Computed values

formula  space group  system  method  remark  result
the reaction CHCCHCHCHO* + O* → CHCCHCHCO* + OH* on Mo(110)  -  -  harmonic transition-state theory on rev-vdW-DF2  this method missed its lab check on barriers  log₁₀(k_1/s⁻¹), forward step, per site with θ = 1 for each adsorbed reactant, T = 200 °C -0.9; log₁₀(k_1/s⁻¹), forward step, per site with θ = 1 for each adsorbed reactant, T = 300 °C 1.6; log₁₀(k_1/s⁻¹), forward step, per site with θ = 1 for each adsorbed reactant, T = 400 °C 3.4; base-10 logarithm of the per-site reverse rate constant in s⁻¹ at 300 °C and unit coverages 5.8
unimolecular decomposition of SiClBr2(g) to SiClBr(g) and Br(g)  -  -  CCSD(T)//ωB97X-D3(BJ)  not checked against measurements  bond dissociation energy at 0 K 2.09 eV
GaAs  -  H dopant on an As site, net charge +2, off-centre H in the optimised geometry  DFT-PBEsol  -  shortest H–Ga distance among the neighbors of H and of its initial site 1.64 Å; hydrogen–gallium separation (2nd–4th closest Ga atoms neighbouring H or its initial position) 3.19 Å
Sc substituting for Al at the coincidence interface of Al3Sc(111) with Ru(0001)  -  one antisite atom per 0.87 nm², matched at 3:13 surface cells, rotated by 16.1°, Ru strained by 2.7% and 2.7%  DFT-PBEsol  the same calculation in r2SCAN missed its lab check; an idealized interface, with no sites tried inside the Ru; the conductor would break within itself first  antisite-induced change in work of separation (Rice–Wang, per atom, antisite on the Ru fracture surface, negative if embrittling) -0.28 eV
the gas-phase dissociative ionization e⁻ + CHFBr → CFBr⁺ + H + 2 e⁻  -  -  r2SCAN-D4//ωB97X-D3(BJ)  not checked against measurements  thermodynamic threshold (T = 0 K) 12.98 eV
ferroelectric LiNbO3  -  Sn dopant on a Nb site  r2SCAN with HSE06 band edges + a polaron self-interaction correction  this method missed its lab check on levels  ZPL energy for electron capture by the 0 charge state 3.81 eV; Franck–Condon shift for electron capture at charge 0 1.30 eV; ⟨ħω⟩ (e⁻ capture, initial q = 0) 55 meV; lower limit on the Huang–Rhys factor for electron capture by a center of charge 0 23.8; classical nonradiative multiphonon (NMP) barrier for electron capture in charge state 0 1.22 eV; PL FWHM (300 K, electron capture, initial charge 0) 0.71 eV
α-AlF3  -  C interstitial  r2SCAN with HSE06 band edges  a lower state may be missing; the guest may have taken a host atom's site; an unsure finite-size correction; the host's gap may be too narrow  trap level E_t − E_v (2+/4+) 2.52 eV; trap depth E_c − E_t (2+/4+) 7.99 eV
c-BN  -  Fe dopant on a B site, uncharged, 5 unpaired e⁻  DFT-HSE06  -  d(Fe–N) for the 4 closest N atoms 1.80 Å; stretching force constant between iron and each of its 4 nearest nitrogen atoms 23.9 eV/Å²
TaSi2  P6_222  Ta diffusion via vacancies, self-diffusion  DFT-r2SCAN  not checked against measurements; activation energies built on it missed their lab check  activation energy for migration in three dimensions 5.69 eV
bare α-Al2O3(0001)  -  surface O atom (bonded to 3 Al, and to Cl of the adsorbate; 0.1 Å below the adsorbate-free surface's top heavy atom) beside reacted Cl2 (split into Cl (on O) and Cl (on Al)), coverage 0.73 per nm²  r2SCAN on r2SCAN+rVV10 geometries  other products may be lower  ground-state QTAIM charge of O -1.17 e
gaseous SiCl3(O2CH)⁺  -  doublet, cation of: trichloro(formato)silane  ωB97X-D3(BJ)  -  maximum Hirshfeld N_α − N_β on one Cl atom 0.35; Hirshfeld spin population on the formato ligand 0.64
the gas-phase ligand exchange RuF5 + Si2H6 → RuHF4 + SiH3SiH2F  -  -  transition-state theory with Eckart tunneling on ωB97M-V//ωB97X-D3(BJ)  not checked against measurements; in ωB97M-V at 300 °C it's limited by collisions, so only an upper bound; overstated, as the saddle lies below the reactants  log10 of the reaction efficiency k/k_coll at 100 °C in the high-pressure limit 0.0; log10 of the reaction efficiency k/k_coll at 200 °C in the high-pressure limit 0.0; log10 of the reaction efficiency k/k_coll at 300 °C in the high-pressure limit -0.2; log10 of the reaction efficiency k/k_coll at 400 °C in the high-pressure limit -0.6
reactant complex of the gas-phase ligand exchange TiCpCl3 + BH3 → TiHCpCl2 + BH2Cl  -  total electron spin 0  PBE0-D3(BJ)//ωB97X-D3(BJ)  not checked against measurements  H − H(separated reactants) at 298 K -33.4 kJ/mol
the gas-phase dissociative electron attachment e⁻ + Ta(NtBu)(OH)3 → Ta(NtBu)(OH)2⁻ + OH  -  -  B2GP-PLYP-D3(BJ)//ωB97X-D3(BJ)  not checked against measurements  thermodynamic threshold (T = 0 K) 4.57 eV
gas-phase dissociative electron attachment e⁻ + Hdmpd → (CH3)2CCHCCH2⁻ + CH3  -  parent molecule: 2,4-dimethyl-1,3-pentadiene  CCSD(T)//ωB97X-D3(BJ)  not checked against measurements  thermodynamic threshold (T = 0 K) 3.11 eV
gas-phase reaction AsEt3 → AsEt2 + Et  -  -  ωB97M-V//PBE0-D3(BJ)  -  bond dissociation enthalpy (BDE) at 298 K 258.6 kJ/mol; ΔG_rxn at 298 K and 1 bar 200 kJ/mol; ΔG_rxn at 500 K and 1 bar 160 kJ/mol; ΔG_rxn at 700 K and 1 bar 120 kJ/mol